Simulation summary

r2SCAN+rVV10 gives tellurium dioxide (C2/c) a cell length a of 7.236 Å, a b of 4.925 Å and a c of 5.256 Å. GGA-PBEsol predicts that the Au_Mg defect in MgSn2 (P-62m) (substituted fraction x = 1/12) has a cell length a of 5.799 Å, a mean distance between the dopant and its 12 nearest neighbours of 3.215 Å and a relative change in volume per atom of -0.338 %. r²SCAN predicts that Cs2PtF4Cl2 (I4/mmm) has a cell length a of 7.047 Å and a c of 8.258 Å. r²SCAN gives Nb7AlB6 (C2) (middle pair) a cell length a of 12.01 Å, a b of 8.910 Å, a c of 7.479 Å and a minimum distance between the two aluminum atoms of 3.120 Å. r²SCAN predicts that the Zr_Hf defect (next to 6 Au and 4 Rh) in Hf2RhAu3 (P4mm) (substituted fraction x = 1/8) has a cell length a of 3.502 Å, a c of 8.712 Å, a mean distance between the dopant and its 10 nearest neighbours of 2.878 Å and a relative change in volume per atom of 0.258 %. r²SCAN gives Ba substituting for La in SrLa2O4 (Cmcm) (12.5% Ba) a cell length a of 3.580 Å, a b of 11.96 Å, a c of 11.50 Å, a mean distance between the dopant and its 6 nearest neighbours of 2.650 Å and a relative change in volume per atom of 1.254 %. r²SCAN gives the Sn_Sb defect (site 3 of 3) in ordered In0.6Ga0.4Sb (F222) (substituted fraction x = 1/15) a cell length a of 6.348 Å, a b of 6.361 Å, a c of 32.28 Å, a mean distance between the dopant and its 4 nearest neighbours of 2.776 Å and a relative change in volume per atom of -0.070 %. r²SCAN predicts that CaAuGa6 (P4/mmm) has a cell length a of 4.384 Å and a c of 8.108 Å.